Simulation summary

The (11-20) surface of Sr2Zn2Sb2O (P63/mmc) (ending in Sr2Zn2Sb2O over Sr2Zn2Sb2O, from the bulk band edges) was studied in HSE06 hybrid DFT, where its ionization potential equals 3.9 eV.

Ba₂As₂S₅(210) (Pca2₁) (Ba (out of Ba₄S₂) termination above S, S (out of AsS₃), a half layer of S, AsS₂ (out of AsS₃), AsS₂, Ba₃S₂ (out of Ba₄S₂) and As, from the bulk band edges) was studied in HSE06 hybrid DFT, where its ionization potential equals 5.0 eV.

MgZn₇O₈(21-30) (P3m1) (a half layer of Zn₂O₂ termination above a half layer of Zn₂O₂, a half layer of Zn₂O₂, MgO (out of MgZnO₂) and Zn₂O₂, from the bulk band edges) was studied in HSE06 hybrid DFT, where its ionization potential equals 7.1 eV.

Within HSE06 hybrid DFT, the (10-1) surface of Ca4SiN4 (P21/c) (ending in Ca over Ca and 2 N, from the bulk band edges) is found to have an ionization potential of 3.0 eV.

K2NiF4-type strontium orthotitanate(101) (a half layer of O termination above Sr, from the bulk band edges) was studied in HSE06 hybrid DFT, where its ionization potential equals 5.2 eV.

Within HSE06 hybrid DFT, NaAgF₄(001) (I4/mcm) (a half layer of Ag termination above 2 F, from the bulk band edges) is found to have an ionization potential of 10.3 eV.

Within HSE06 hybrid DFT, the (001) surface of Ba7Fe(BO3)6 (P-1) (ending in Ba over 3 O, from the bulk band edges) is found to have an ionization potential of 4.7 eV.

Ba₃V₂O₃S₄(10-11) (P6₃) (S termination above BaS, from the bulk band edges) was studied in r2SCAN meta-GGA, where its ionization potential equals 3.9 eV.

MgZnO₂(100) (Pmc2₁) (ZnO termination above MgO, from the bulk band edges) was studied in HSE06 hybrid DFT, where its ionization potential equals 7.6 eV.

MnInGaF₆(2-1-14) (P312) (F termination above MnInGaF₄, from the bulk band edges) was studied in HSE06 hybrid DFT, where its ionization potential equals 6.9 eV.

Within HSE06 hybrid DFT, CuCo₄GaS₈(110) (F-43m) (a half layer of S termination above 2 Co, from the bulk band edges) is found to have an ionization potential of 6.1 eV.

Cu₃Nb₂O₈(001) (P-1) (a half layer of Cu termination above O, from the bulk band edges) was studied in r2SCAN meta-GGA, where its ionization potential equals 7.1 eV.

monoclinic GaAlO₃(20-1) (Ga termination above O, from the bulk band edges) was studied in r2SCAN meta-GGA, where its ionization potential equals 8.2 eV.

Within HSE06 hybrid DFT, the (100) surface of CoP2 (P21/c) (ending in P over Co, from the bulk band edges) is found to have an ionization potential of 5.4 eV.

SrCaCu(PO₄)₂(01-1) (P-1) (O termination above O and CuO₂, from the bulk band edges) was studied in HSE06 hybrid DFT, where its ionization potential equals 7.5 eV.

Within HSE06 hybrid DFT, Ca₄MgSe₅(10-17) (R-3m) (a half layer of Mg termination above Se, from the bulk band edges) is found to have an ionization potential of 5.2 eV.